Computed values

Crystal; Symmetry; System; Functional; Remark; Result
LaNiAgSi₂; P4/nmm; (1 0 0) surface, 8.3 Å thick film; PBEsol; -; computed bandgap 0.00 eV
BaPt4Al6; P-6m2; neutral Al interstitial, 33-atom cell, from the pure elements; HSE06; doubtful: it includes the strain energy of another functional's geometry; ΔE_f 2.21 eV
ThAu₂In; Fm3̄m; -; r2SCAN+SOC; doubtful; "mean density of states in a window of roughly ±0.2 eV centred on E_F 0.420 states/eV per atom; average Fermi velocity 8.648 10⁵ m/s"
CuAu-ordered CuInS₂; -; substitutional cadmium impurity at the indium site, 1-in-8 replacement; HSE06; doubtful: it includes the strain energy of another functional's geometry; substitutional energy 1.03 eV
CsCdBr₂Cl; P4/mmm; -; r2SCAN; -; volume 32.4 Å³/atom
CaYIr₄; F4̄3m; neutral interstitial hydrogen, 24-atom supercell, elemental reference states; PBEsol; -; ΔE_f 0.13 eV
YScAuAg; F-43m; (110) surface, 7.4 Å film; HISS; -; mean density of states in a window of roughly ±0.2 eV centred on E_F 0.665 states/eV per atom
half-Heusler ScNiBi; -; (1 1 0) surface, 4.4 Å thick film; r2SCAN; -; E_vac − E_CBM 3.39 eV